First-principles data

Q: What does HSE06+D3(BJ) give for C4F12P2 in P-1, No. 2 (at 0.5 GPa)?
A: The atomic volume is 13.5 Å³ per atom.

Task: estimate the LDA result for Pd2Nb in Immm, No. 71 (remark: without LO-TO splitting).
Answer: maximum zone-center phonon frequency (no LO-TO splitting) 207 cm-1

Q: What does PBE0 give for GaRhNbLi in F-43m, No. 216?
A: The calculated band-gap energy is 1.59 eV.

Task: estimate the HSE06 result for ZnLi2GeTe4 in I-42m, No. 121.
Answer: calculated band-gap energy 1.26 eV